Task: estimate the ωB97M-V//ωB97X-D3(BJ) result for the gas-phase dissociative electron attachment e⁻ + MoCl(OMe) → MoCl⁻ + OCH3 (remark: not checked against measurements; a ground state's spin is unsure).
Answer: thermochemical threshold energy at 0 K 2.38 eV

Task: estimate the DD-r2SCAN result for nitrogen incorporated on the oxygen sublattice neighboring an oxygen vacancy in ferroelectric orthorhombic HfO₂ (lowest formation energy configuration for each q) (remark: the supercell may bias an open shell's anisotropy; not checked against measurements).
Answer: slope of the formation energy with tensile biaxial strain in the (001) plane (charge 0) 35 meV/% and slope of the formation energy with tensile strain under uniaxial stress along [100] (charge 0) 16 meV/%

Task: estimate the r2SCAN on HSE06 geometries result for tin incorporated on the gallium sublattice neighboring a gallium vacancy in monoclinic InGaZnO₄ in P2/m (Ga and Zn ordered in rows, charge -1, spin 1/2, about C1 symmetry, nucleus: Zn with 4 O at 1.91 to 1.98 Å, 2.3 Å from the atom with the most spin) (remark: this charge is never the stable one).
Answer: quadrupole coupling eQVzz/h of ⁶⁷Zn -11.4 MHz and net spin on the atom (in its Voronoi cell) 0.035 electrons

Task: estimate the transition-state theory on rev-vdW-DF2//r2SCAN+rVV10 result for the reaction Mo(CO)6 → Mo(CO)5* + CO* at a full inhibitor layer of ethanethiol (bound by EtSH → C2H5S* + ½ H2; 5.9 per nm²), less one molecule per cell, on Mo(110) (clean surface) (surface cell area 1.54 nm², p = 10 Pa) (remark: not checked against measurements; from a constrained structure, not a true saddle; the inhibitors move aside, over an unknown barrier; the top may be a constrained point on the way into the layer; with estimated vibrations).
Answer: log10 of the net rate per site in s⁻¹, ignoring competing reactions (150 °C) -17.1, log10 of the net rate per site in s⁻¹, ignoring competing reactions (250 °C) -14.2 and log10 of the net rate per site in s⁻¹, ignoring competing reactions (350 °C) -12.1